| crystal | space group | system | functional | ΔE_sub [eV] |
|---|---|---|---|---|
| SiC₂N₄ | #224 | Ni_C center, site fraction 1/16 | r2SCAN+rVV10 | 4.13 |